Calculated properties

Sc6YBiO12 (space group R-3); MACE-MPA-0 (machine-learned potential); single-crystal elastic constant C44: 67.37 GPa; Poisson's ratio from the Hill-averaged bulk and shear moduli: 0.318; polycrystalline longitudinal sound velocity: 6.798 km/s; speed of sound (shear waves, polycrystal): 3.511 km/s; Debye temperature ΘD from the average sound velocity: 493.4 K
Zr2WIn (space group P4/mmm); PET-OMat-S (machine-learned potential); single-crystal elastic constant C44: 57.60 GPa; Poisson's ratio from the Hill-averaged bulk and shear moduli: 0.308; polycrystalline longitudinal sound velocity: 4.349 km/s; speed of sound (shear waves, polycrystal): 2.290 km/s; Debye temperature ΘD from the average sound velocity: 277.4 K